Simulation summary

We ran r2SCAN on r2SCAN+rVV10 geometries on intact adsorbed HBr on Ru(0001)-p(2×2)-O (θ = 1/4, hcp sites) (surface coverage 0.99 nm⁻²) (remark: at best metastable, as a reacted form is lower) and found that its Φ (with adsorbate) is 4.79 eV.